Simulation summary

Crystal, Space group, Case, Theory, Remark, Result
YVO4, C2/c, "Nb substituting for Y, 1 in 4", PBEsol, doubtful: it relaxed to a cell whose proportions differ from the given one's by over 8%, M_tot per cell 2 μ_B; maximum local spin moment 0.456 μ_B
RbMgRhCl6, P312, -, HISS, -, theoretical bandgap 4.50 eV
AgCu2I4, I-4, "neutral Ag vacancy, 35-atom cell, from the pure elements", r2SCAN+SOC, doubtful: it includes the strain energy of another functional's geometry, defect formation energy 0.70 eV
MgCo6Zn6, Immm, "Co_Zn^{×} center (site 2 of 3), 26-site supercell, all Δμ = 0 relative to the elemental phases", r2SCAN, -, defect formation energy 0.87 eV
VW2GeSi5, I4mm, "Ta_V center, 1 in every 4 substituted", PBEsol, -, "near-Fermi-level density of states (DOS, window half-width ≈ 0.4 eV) 0.247 states/eV per atom"
MoGeO4, I41md, "(110) slab, slab thickness = 4.5 Å", HSE06, doubtful: this k-mesh is coarse for a metal, conduction band minimum below the vacuum level 4.34 eV
actinium oxychloride (AcOCl), P4/nmm, "V_Cl^{×} center, 24-site supercell, all Δμ = 0 relative to the elemental phases", r2SCAN, -, defect formation energy 4.80 eV
La2Fe4AsPN2, Amm2, -, HSE06, -, net magnetic moment μ 1.39 μB/atom